Simulation summary

Calculations on Heusler Ni2HfAl (Fm-3m) with PBEsol, Reuss's bound at 300 K yield a bulk modulus in the Reuss approximation at 300 K calculated with the PBEsol functional of 167 GPa.